{"compound": "Li2CaGe2", "space_group": "I4/mmm, tetragonal", "method": "r2SCAN+rVV10", "volume [A^3/atom]": 20}
{"compound": "silicon dioxide", "space_group": "P2_1, monoclinic", "method": "r2SCAN+rVV10", "minimum optical phonon frequency at q = 0 [cm^-1]": 39, "max. Gamma-point phonon frequency (incl. LO/TO splitting) [cm^-1]": 1235}
{"compound": "Rb2InCrI6", "space_group": "P-1, triclinic", "method": "DFT-r2SCAN", "net spin moment [μ_B/atom]": 0.0}
{"compound": "Tl2TiS3", "space_group": "P21/m", "method": "r2SCAN, of the electrons alone, at long wavelengths", "real part of the refractive index": 3.310, "birefringence Δn": 0.320}
{"compound": "PdGeS3", "space_group": "C2/m, monoclinic", "method": "r2SCAN+rVV10", "electron effective mass [m_0]": 0.54}
{"compound": "LiSrN", "space_group": "P42/mmc", "method": "r2SCAN+rVV10", "net spin moment [μ_B/atom]": 0.0}
{"compound": "BiSnTe", "space_group": "P4/nmm, tetragonal", "method": "r2SCAN+rVV10, from the optical spectrum", "Drude plasma frequency [eV]": 6.40}
{"compound": "YHI2", "space_group": "P6_3/mmc, hexagonal", "method": "r2SCAN+D4", "volume [A^3/atom]": 27}
{"compound": "SrGaI5", "space_group": "I-4, tetragonal", "method": "DD-r2SCANH with spin-orbit coupling", "Eg^dir − Eg (DD-r2SCANH) [eV]": 0.23}
{"compound": "MoNiP2", "space_group": "P6_3/mmc, hexagonal", "method": "phonons alone in r2SCAN, at 300 K", "mean free path of conduction electrons at 300 K with the r2SCAN meta-GGA [nm]": 11.7}
{"compound": "Au3AsSe3", "space_group": "R3c, rhombohedral", "method": "r2SCAN, of the electrons alone, at long wavelengths", "birefringence Δn": 0.122, "real part of the refractive index": 3.321}
{"compound": "LuYAg2S4", "space_group": "Imm2", "method": "r2SCAN+rVV10", "volume [A^3/atom]": 21}